DFT results

Calculations on ReTeS [F-43m] with r²SCAN+rVV10 yield a density of 8.98 g/cm³, an E_hull (compound itself excluded from the hull) of -30 meV/atom and a crystal binding energy relative to isolated atoms of 4.97 eV per atom.